Crystal, System, Method, Remark, Lower limit of log10 of the uptake rate on Ru(0001) over that on HfO2 (350 °C), Upper limit of log10 of the uptake rate on Ru(0001) over that on HfO2 (350 °C)
bare Ru(0001) versus amorphous HfO2 with 6.7 OH per nm², "initial uptake of HfCl4 after the inhibitor trimethylamine (100 Pa; a layer with a one-molecule gap in each cell wherever it stays), precursor at 10 Pa", transition-state theory on rev-vdW-DF2//r2SCAN+rVV10 (no better than guessing on published processes), "this method missed its lab check on sticking probabilities; first steps on ideal surfaces, not a film's selectivity; one patch of a glass that a learned potential made; the limits are for a further step that takes 1 s or no time; this approach missed its lab check on selectivity; uptake on HfO2 may be too high; uptake on Ru(0001) may be too high", -3.2, 0.0